According to r²SCAN, an O atom (neighbours Zn at 1.85 Å (which has 3 O), Zn at 1.91 Å (4 O), In at 2.17 Å (5 O); 2.7 Å from the defect) with the most spin in its sphere at interstitial H (charge 0; as H on metal; nearest metals Zn at 1.7 Å, Ga at 2.0 Å, Zn at 3.3 Å, Zn at 3.7 Å and In at 3.7 Å) in amorphous InGaZnO4 with a low mass density of 4.75 g cm⁻³ (remark: a learned potential made the glass; the structure isn't a minimum in HSE06; this form is never the stable one in HSE06) has a spin-up minus spin-down s-electron count in the atomic PAW sphere of 0.005 electrons and a l = 1 projected spin population in the atom's PAW augmentation sphere of 0.221 electrons.